zinc-blende BeSe in F-43m, +1% biaxial strain in the (001) plane, other dimensions held / GFN1-xTB (tight binding) / energy difference ΔE with respect to the unstrained lattice: 2.194 meV/atom / average in-plane stress (tensile positive): 2.005 GPa